RuNi [R-3m], Pt substituting for Ni, 1 in 16 by SCAN => density of states within about 0.4 eV of the Fermi level 1.231 states/eV per atom
MnFeNi [P3m1] by MEAM (force field) => lowest optical phonon at the zone centre (negative if imaginary) 94.45 cm⁻¹